Calculated properties

When LaAgF₄ [P4/mmm, #123] is calculated with r²SCAN, the density is 5.57 g/cm³ and the energy above competing phases is 58 meV/atom.
We ran GGA-PBE on Li₃TaS₄ [Pmn2₁, #31] and found that its density is 3.09 g/cm³, its energy above competing phases is -34 meV/atom and its cohesive energy is 4.36 eV/atom.
When europium(II) hydride [Pnma, #62] is calculated with r²SCAN, the density is 6.38 g/cm³, the energy above competing phases is -42 meV/atom and the cohesive energy is 2.97 eV/atom.
We ran r²SCAN on nickel(II) selenide [P6₃/mmc, #194] and found that its density is 7.05 g/cm³, its energy above competing phases is 29 meV/atom and its cohesive energy is 3.91 eV/atom. Experimentally, NiSe (phase not stated) has a cohesive energy of 728 kJ/mol, or 3.77 eV per atom (heats of formation). Experimentally, NiSe (γ, millerite type, R3m) has a density of 7.114 g/cm³ (powder, X-ray).
When Li₆CaHfO₆ [R3, #146] is calculated with r²SCAN, the density is 4.13 g/cm³, the energy above competing phases is 59 meV/atom and the cohesive energy is 5.05 eV/atom.
We ran r2SCAN+D4 on Ge₂Sb₂Te₃Se₂ [P-3m1, #164] and found that its density is 6.14 g/cm³.
We ran r2SCAN+U on Mn2GeO4 [Pbam] and found that its density is 5.66 g/cm³ and its energy above competing phases is 10 meV/atom. When it is measured, the density is 5.68 g/cm³ (δ, Sr2PbO4 type, X-ray density).
We ran GGA-PBE on WMn₃B₄ [Cm, #8] and found that its density is 9.15 g/cm³, its energy above competing phases is 44 meV/atom, its cohesive energy is 6.05 eV/atom and its states at Fermi level is 0.49 per eV per atom.
When W5AlC6 [R-3m] is calculated with GGA-PBE, the density is 13.63 g/cm³, the energy above competing phases is 117 meV/atom, the cohesive energy is 7.73 eV/atom and the states at Fermi level is 0.30 per eV per atom.
We ran r2SCAN+rVV10 on TlBiPo₂ [R-3m, #166] and found that its density is 9.43 g/cm³, its energy above competing phases is -11 meV/atom and its cohesive energy is 2.67 eV/atom.
When TlCrCl₃ [I4/mcm, #140] is calculated with r2SCAN+U, the density is 4.83 g/cm³.
When K5CuAs2 [P63/mmc] is calculated with r2SCAN+rVV10, the density is 2.60 g/cm³, the energy above competing phases is -3 meV/atom and the cohesive energy is 2.32 eV/atom.